Simulation summary

Crystal  Symmetry  Case  Method  Remark  Result  expt.
GaAlNP  Cm  (010) surface, 7.0 Å film  HSE06@PBE  -  electron affinity (EA) 3.5 eV  -
ordered Ge<sub>1.5</sub>Si<sub>1.5</sub>N<sub>4</sub>  P-6  Ga<sub>Si</sub> center, 1 in 6  PBEsol  doubtful  net magnetic moment of the simulation cell (spin only) 0.077 Bohr magnetons; maximum site-projected spin moment 0.055 Bohr magnetons  -
Ag10Cu2Sn3Sb  Pm  neutral Sb-on-Sn antisite (site 3 of 3), 32-atom cell  r²SCAN  -  mean outward NN displacement Δr around the defect 0.025 Å; largest displacement of a host atom 0.046 Å  -
beta-ruthenium tetraphosphide  -  -  LDA  -  theoretical bandgap 1.1 eV  band gap 0.64 eV (h, triclinic, powder, 400 to 550 K, thermal gap, twice the resistivity activation energy, resistivity vs temperature)